{"formula": "dangling bond on a Ga atom back-bonded to two As and one O, near the interface between Al₂O₃ and GaAs(001) terminated by Ga", "case": "0.8 Å into the GaAs from interface 1, the upper cation-terminated (001) face of GaAs against Al2O3, total charge -1, reaction: Ga-H + H in a bond of the channel → bare Ga + H2", "xc": "r²SCAN + harmonic transition-state theory", "remark": "one path at one site in one model; the H2 is bound to the site; an end point may not be fully relaxed; the path dips below its start; only H's modes are counted; no tunnelling; not checked against measurements", "kH/kD for the forward reaction at 125 °C": 0.8, "kH/kD for the forward reaction at 400 °C": 0.9}
{"formula": "a Si dangling bond (backed by two Ge and one Si) near the interface of HfO2/SiO2 on Si0.75Ge0.25(001) strained to Si", "case": "0.6 Å into the Si0.75Ge0.25 from interface 4, the lower (001) face of Si0.75Ge0.25 against SiO2, total charge 0, reaction: Si• + HCl → Si-Cl + H", "xc": "r²SCAN + harmonic transition-state theory", "remark": "one path at one site in one model; a route with other bond changes is lower; the released atom ends up bonded, not free; only H's modes are counted; no tunnelling; not checked against measurements", "kH/kD for the forward reaction at 125 °C": 3.5, "kH/kD for the forward reaction at 400 °C": 2.2, "ratio of reverse rate constants for H and D, kr(H)/kr(D), at 125 °C": 2.3, "ratio of reverse rate constants for H and D, kr(H)/kr(D), at 400 °C": 1.7}
{"formula": "oxygen vacancy near the a-Al₂O₃/a-InGa₃Zn₂O₈ interface", "case": "1.7 Å into the amorphous InGa3Zn2O8 from interface 2, total charge 0, reaction: the O vacancy + H2 → 2 H on its cations", "xc": "r²SCAN + harmonic transition-state theory", "remark": "one path at one site in one model; more than one step, with one saddle converged; only H's modes are counted; no tunnelling; not checked against measurements", "kH/kD for the forward reaction at 125 °C": 3.7, "kH/kD for the forward reaction at 400 °C": 2.6, "ratio of reverse rate constants for H and D, kr(H)/kr(D), at 125 °C": 2.5, "ratio of reverse rate constants for H and D, kr(H)/kr(D), at 400 °C": 1.8}
{"formula": "an O vacancy near the interface of amorphous HfO2 on amorphous InGaZn4O7", "case": "2.9 Å into the amorphous InGaZn4O7 from interface 2, total charge +2, reaction: H in the O vacancy + H on a nearby anion → the vacancy + H2", "xc": "r²SCAN + harmonic transition-state theory", "remark": "one path at one site in one model; the reactants have a lower arrangement; only H's modes are counted; no tunnelling; not checked against measurements", "kH/kD for the forward reaction at 125 °C": 3.3, "kH/kD for the forward reaction at 400 °C": 2.2}
{"formula": "dangling bond of C3≡Si• type near the Al₂O₃/4H-SiC(0001) interface", "case": "0.8 Å into the 4H-SiC from interface 1, the Si face, (0001), of 4H-SiC against Al2O3, total charge 0, reaction: Si-H → bare Si + H in a nearby bond", "xc": "r²SCAN + harmonic transition-state theory", "remark": "one path at one site in one model; the bonds that change differ from those named; only H's modes are counted, with one too many at the saddle; no tunnelling; the same calculation in HSE06 missed its lab check", "kH/kD for the forward reaction at 125 °C": 0.6, "kH/kD for the forward reaction at 400 °C": 0.8, "ratio of reverse rate constants for H and D, kr(H)/kr(D), at 125 °C": 0.9, "ratio of reverse rate constants for H and D, kr(H)/kr(D), at 400 °C": 0.9}
{"formula": "a Si dangling bond (backed by two O and one Si) near the interface of SiO2 on Si(001) (model 2)", "case": "0.9 Å into the amorphous SiO2 from interface 1, total charge 0, reaction: Si• + HCl → Si-Cl + H", "xc": "r²SCAN + harmonic transition-state theory", "remark": "one path at one site in one model; a route with other bond changes is lower; only H's modes are counted; no tunnelling; not checked against measurements", "kH/kD for the forward reaction at 125 °C": 4.3, "kH/kD for the forward reaction at 400 °C": 2.4, "ratio of reverse rate constants for H and D, kr(H)/kr(D), at 125 °C": 1.4, "ratio of reverse rate constants for H and D, kr(H)/kr(D), at 400 °C": 1.4}
{"formula": "ordinary Si–O bond in the vicinity of the interface of amorphous ZrO₂ on amorphous SiO₂", "case": "1.4 Å into the amorphous SiO2 from interface 1, total charge 0, reaction: Si-O + H2 → Si-H + H-O", "xc": "r²SCAN + harmonic transition-state theory", "remark": "one path at one site in one model; only H's modes are counted; no tunnelling; not checked against measurements", "kH/kD for the forward reaction at 125 °C": 1.0, "kH/kD for the forward reaction at 400 °C": 1.4}
{"formula": "threefold-coordinated Ga atom with one dangling bond and three N neighbours, near the interface between SiO₂ and the polar faces of GaN", "case": "0.7 Å into the GaN from interface 1, the Ga face, (0001), of GaN against SiO2, total charge 0, reaction: Ga• + NH3 → Ga-NH2 + H", "xc": "r²SCAN + harmonic transition-state theory", "remark": "one path at one site in one model; the released atom ends up bonded, not free; only H's modes are counted, with one too many at the saddle; no tunnelling; not checked against measurements", "kH/kD for the forward reaction at 125 °C": 3.6, "kH/kD for the forward reaction at 400 °C": 1.9}
{"formula": "trivalent Ge center back-bonded to two Ge atoms and one O atom near the Ge(001)/SiO₂ interface", "case": "0.6 Å into the Ge from interface 1, total charge 0, reaction: Ge-H → bare Ge + H in a nearby bond", "xc": "r²SCAN + harmonic transition-state theory", "remark": "one path at one site in one model; only H's modes are counted; no tunnelling; not checked against measurements", "kH/kD for the forward reaction at 125 °C": 1.9, "kH/kD for the forward reaction at 400 °C": 1.6, "ratio of reverse rate constants for H and D, kr(H)/kr(D), at 125 °C": 1.5, "ratio of reverse rate constants for H and D, kr(H)/kr(D), at 400 °C": 1.4}
{"formula": "N dangling bond (backed by three Ga) near the interface of Al₂O₃ on GaN(0001)", "case": "1.1 Å into the GaN from interface 2, the N face, (000-1), of GaN against Al2O3, total charge +1, reaction: among the atoms of N-H + H on an anion, a step that breaks N-H and O-H and forms N-H, Al-O and O-H", "xc": "r²SCAN + harmonic transition-state theory", "remark": "one path at one site in one model; a more direct path may be much lower; the reactants have a lower arrangement; only H's modes are counted; no tunnelling; not checked against measurements", "kH/kD for the forward reaction at 125 °C": 4.4, "kH/kD for the forward reaction at 400 °C": 2.6}
{"formula": "regular Si-Si bond near the Si₄O₅N₂/Si(001) interface", "case": "1.0 Å into the Si from interface 1, total charge 0, reaction: Si-Si + NH3 → Si-NH2 + H-Si", "xc": "r²SCAN + harmonic transition-state theory", "remark": "one path at one site in one model; only H's modes are counted; no tunnelling; not checked against measurements", "kH/kD for the forward reaction at 125 °C": 5.1, "kH/kD for the forward reaction at 400 °C": 2.7, "ratio of reverse rate constants for H and D, kr(H)/kr(D), at 125 °C": 2.0, "ratio of reverse rate constants for H and D, kr(H)/kr(D), at 400 °C": 1.7}
{"formula": "near-interface Ge dangling bond with two Si and one Ge back-bonds at SiO₂ on strain-relaxed Si₀.₂₅Ge₀.₇₅(001)", "case": "0.9 Å into the Si0.25Ge0.75 from interface 1, total charge 0, reaction: Ge-H → bare Ge + H in a nearby bond", "xc": "r²SCAN + harmonic transition-state theory", "remark": "one path at one site in one model; only H's modes are counted, with one too many at the saddle; no tunnelling; the same calculation in HSE06 missed its lab check", "kH/kD for the forward reaction at 125 °C": 1.2, "kH/kD for the forward reaction at 400 °C": 1.1}
{"formula": "O vacancy near the interface of amorphous Al₂O₃ on bixbyite In₂O₃(001)", "case": "7.3 Å into the bixbyite In2O3 from interface 1, total charge +1, reaction: H in the O vacancy → the vacancy + H on a nearby anion", "xc": "r²SCAN + harmonic transition-state theory", "remark": "one path at one site in one model; only H's modes are counted; no tunnelling; not checked against measurements", "kH/kD for the forward reaction at 125 °C": 1.6, "kH/kD for the forward reaction at 400 °C": 1.5, "ratio of reverse rate constants for H and D, kr(H)/kr(D), at 125 °C": 5.2, "ratio of reverse rate constants for H and D, kr(H)/kr(D), at 400 °C": 2.7}
{"formula": "As• defect bonded to one each of Al, Ga and In near the Al2O3/In0.5Ga0.5As(001) (As-terminated) interface", "case": "1.1 Å into the In0.5Ga0.5As from interface 1, the upper As-terminated (001) face of In0.5Ga0.5As against Al2O3, total charge +1, reaction: As-H + H in a bond of the channel → bare As + H2", "xc": "r²SCAN + harmonic transition-state theory", "remark": "one path at one site in one model; the bonds that change differ from those named; only H's modes are counted; no tunnelling; not checked against measurements", "kH/kD for the forward reaction at 125 °C": 2.4, "kH/kD for the forward reaction at 400 °C": 1.8, "ratio of reverse rate constants for H and D, kr(H)/kr(D), at 125 °C": 2.9, "ratio of reverse rate constants for H and D, kr(H)/kr(D), at 400 °C": 2.3}
{"formula": "oxygen vacancy near the a-Al₂O₃/a-InGaZn₄O₇ interface", "case": "6.4 Å into the amorphous InGaZn4O7 from interface 1, total charge 0, reaction: the O vacancy + H2 → 2 H on its cations", "xc": "r²SCAN + harmonic transition-state theory", "remark": "one path at one site in one model; only H's modes are counted; no tunnelling; not checked against measurements", "kH/kD for the forward reaction at 125 °C": 3.6, "kH/kD for the forward reaction at 400 °C": 2.5, "ratio of reverse rate constants for H and D, kr(H)/kr(D), at 125 °C": 2.2, "ratio of reverse rate constants for H and D, kr(H)/kr(D), at 400 °C": 1.7}
{"formula": "regular Hf-O bond near the interface of monoclinic HfO2(001) on amorphous SiO2", "case": "0.3 Å into the monoclinic HfO2 from interface 1, total charge 0, reaction: Hf-O + HF → Hf-F + H-O", "xc": "r²SCAN + harmonic transition-state theory", "remark": "one path at one site in one model; the bonds that change differ from those named; only H's modes are counted, with one too many at the saddle; no tunnelling; not checked against measurements", "kH/kD for the forward reaction at 125 °C": 2.6, "kH/kD for the forward reaction at 400 °C": 1.6, "ratio of reverse rate constants for H and D, kr(H)/kr(D), at 125 °C": 2.9, "ratio of reverse rate constants for H and D, kr(H)/kr(D), at 400 °C": 1.8}